Simulation summary

crystal, space group, system, functional, remark, N(E) within ~0.4 eV of EF [states/eV per atom]
hexagonal LaPd4B, P6/mmm, "neutral Pd vacancy (6-fold site), 36-atom cell", HSE06, -, 0.318
monoclinic GaBPSb, Cm, "neutral Sb vacancy (site 2 of 3), 24-atom cell", r²SCAN+SOC, -, 0.153
Au6Cu2Ga, C2/m, "neutral Au-on-Cu antisite, 36-atom cell", HSE06, -, 0.234
tetragonal Zr4IrGa, I422, "neutral interstitial B atom, 24-atom cell", r²SCAN, -, 0.930
VNi12Sb3, P4/mmm, -, LDA, -, 0.878
Ti6Ga2N, P4/mmm, "neutral B interstitial, 36-atom cell", PBEsol, -, 0.968
trigonal B3N2As, P3m1, "Te dopant on an As site (site 2 of 2), 1 in 8", r²SCAN, doubtful, 0.155
orthorhombic Ca3InNSb2, Immm, -, HISS, -, 0.054